Simulation summary

With r2SCAN meta-GGA, we obtain for a Zn atom (bonded to 6 O; to 4 O without the defect; 3.46 Å from the defect) at an O vacancy (charge +2; the missing O was bonded to 1 In, 1 Ga and 2 Zn; nearest metals Ga at 2.2 Å, In at 2.4 Å, Zn at 2.7 Å, Zn at 2.9 Å and Ga at 3.3 Å) in a-InGaZnO4 (cooling rate 270 K/ps) (remark: not checked against measurements; a learned potential made the glass; without the cell's charged background, about 0.2 eV higher per unit of positive charge; with the core hole its sign may differ) a Zn 1s binding energy shift in the initial-state approximation, relative to the Zn mean in the pristine film of -0.21 eV and a Zn 1s BE shift (initial state only, same atom, defective minus pristine) of -0.21 eV.